DFT results

Ag3Au3Sn2 (space group Pm) (on the lattice of Ag3Cu3Sn2) was studied in PBEsol, where its mean nearest-neighbor separation equals 2.780 angstrom and its average nearest-neighbor distance at the 12-coordinate Au site equals 2.836 angstrom. Heusler Co2MnGa (space group Fm-3m) (+4.5% uniaxial strain along [110], other dimensions held) was studied in PBEsol, where its mean nearest-neighbor separation equals 2.438 angstrom, its shortest Co–neighbor distance in the first coordination shell equals 2.437 angstrom and its distance from Co to its farthest first-shell neighbor equals 2.515 angstrom. Within PBEsol, pseudobrookite magnesium dititanate (sheared by +4.5% between the [010] and [001] axes) is found to have a mean nearest-neighbor separation of 1.880 angstrom, a shortest O–neighbor distance in the first coordination shell of 1.803 angstrom and a distance from O to its farthest first-shell neighbor of 2.258 angstrom. aluminium arsenide (sheared by +4.5% between the [001] and [110] axes) was studied in PBE, where its mean nearest-neighbor separation equals 2.460 angstrom, its shortest Al–neighbor distance in the first coordination shell equals 2.460 angstrom and its distance from Al to its farthest first-shell neighbor equals 2.506 angstrom. CaPbSn2O6 (space group Pmm2) (on the lattice of CaPbZr2O6) was studied in PBEsol, where its mean nearest-neighbor separation equals 2.133 angstrom and its average nearest-neighbor distance at the 6-coordinate Sn site equals 2.092 angstrom. Within PBE, As2 Ga3 P1 (space group Imm2) (-2.25% strain along the [001] axis, no transverse cell relaxation) is found to have a mean nearest-neighbor separation of 2.403 angstrom, a shortest As–neighbor distance in the first coordination shell of 2.455 angstrom and a distance from As to its farthest first-shell neighbor of 2.467 angstrom. Within PBEsol, zinc silicon nitride (space group R3m) (lattice parameters set to ZnGeN2 values) is found to have a mean nearest-neighbor separation of 1.821 angstrom and an average nearest-neighbor distance at the 4-coordinate Si site of 1.878 angstrom. niobium stannide (space group Pm-3n) (lattice parameters set to Nb3Ge values) was studied in PBEsol, where its mean nearest-neighbor separation equals 2.627 angstrom and its average nearest-neighbor distance at the 12-coordinate Sn site equals 2.853 angstrom. In3GaP4 (space group P-43m) (on the lattice of In3GaAs4) was studied in LDA, where its mean nearest-neighbor separation equals 2.516 angstrom and its average nearest-neighbor distance at the 4-coordinate P site equals 2.570 angstrom. Ga3 N8 V3 (space group P-6) (+1.6% strain along the [11-20] axis, no transverse cell relaxation) was studied in PBEsol, where its mean nearest-neighbor separation equals 1.796 angstrom, its shortest V–neighbor distance in the first coordination shell equals 1.735 angstrom and its distance from V to its farthest first-shell neighbor equals 1.878 angstrom. An isolated sheet of Bi1 Sb1 Se3 (-1.2% equibiaxial in-plane strain) was studied in PBE, where its mean nearest-neighbor separation equals 2.870 angstrom, its z_max − z_min of the atomic positions equals 7.058 angstrom, its shortest Se–neighbor distance in the first coordination shell equals 2.811 angstrom and its distance from Se to its farthest first-shell neighbor equals 3.086 angstrom. NbZrO4 (space group P-4m2) (+2.4% biaxial strain in the (001) plane, other dimensions held) was studied in PBEsol, where its mean nearest-neighbor separation equals 2.079 angstrom, its shortest Zr–neighbor distance in the first coordination shell equals 2.094 angstrom and its distance from Zr to its farthest first-shell neighbor equals 2.094 angstrom. Within rVV10, Ge2V2Te5 (space group P-3m1) (-1.5% biaxial strain in the (0001) plane, other dimensions held) is found to have a mean nearest-neighbor separation of 2.847 angstrom, a shortest Ge–neighbor distance in the first coordination shell of 2.961 angstrom and a distance from Ge to its farthest first-shell neighbor of 2.997 angstrom. Within PBE, ordered Hf0.5Zr0.5O2 (space group P-4m2) (sheared by +3.38% between the [110] and [001] axes) is found to have a mean nearest-neighbor separation of 2.063 angstrom, a shortest Hf–neighbor distance in the first coordination shell of 2.056 angstrom and a distance from Hf to its farthest first-shell neighbor of 2.077 angstrom. Within PBE, Mo1 N2 Nb1 (space group P63/mmc) (+3% (0001) biaxial strain, out-of-plane dimension fixed) is found to have a mean nearest-neighbor separation of 2.219 angstrom, a shortest N–neighbor distance in the first coordination shell of 2.192 angstrom and a distance from N to its farthest first-shell neighbor of 2.301 angstrom. Within PBE+D3(BJ), ordered VS0.5Se1.5 (space group P3m1) (lattice parameters set to W2SSe3 values) is found to have a mean nearest-neighbor separation of 2.438 angstrom and an average nearest-neighbor distance at the 6-coordinate V site of 2.451 angstrom.